formula & space group & observed & theory & enthalpy of formation [eV per atom] \\
\hline
LiTaO$_3$ & Cmcm & LiTaO3 (hexagonal, R3c): formation enthalpy = -1419.2 kJ/mol (298 K) & MACE-MPA-0 (machine-learned potential) & -2.71 \\